First-principles data

Co2TiO4 (Imma), Zr substituting for Ti, 1 in 4; r2SCAN+rVV10 (remark: not the ground state); energy of substitution -0.43 eV
GaIn₂Ag₃Se₆ (C2), point defect V(Se)⁰ (site 4 of 6), pure-element reservoirs, 24-atom supercell; r²SCAN; formation energy 2.37 eV
ZnFe₂Hf₂ (P4/mbm), point defect V(Zn)⁰, pure-element reservoirs, 30-atom supercell; GGA-PBEsol; formation energy 2.57 eV
Hf2ZrNbN4 (R-3m), (11-20) surface, 7.9 Å film; MS-B86bl (remark: doubtful: it includes the strain energy of another functional's geometry); surface energy 2.58 J m-2
PtSr₃ (P6₃22); r²SCAN; second-order elastic constant C44 12.62 GPa; Poisson's ratio from the Hill-averaged bulk and shear moduli 0.263; longitudinal sound speed in the polycrystalline material 2.882 km/s; transverse wave speed c_T in a polycrystalline solid 1.635 km/s; θ_D^el 155.1 K
Cu₂ZrSi₂ (I4/mmm); r²SCAN; average volume per atom 14.3 Å^3/atom
Zr2PtPdAl2 (P-6m2), neutral Al-on-Zr antisite, 36-atom cell; LDA; density of states N(E) averaged over approximately E_F ± 0.4 eV 0.593 states/eV per atom
TaZr₅Si₄ (P4/m), point defect Hᵢ⁰, pure-element reservoirs, 30-atom supercell; r2SCAN+SOC (remark: doubtful: it includes the strain energy of another functional's geometry); formation energy -0.94 eV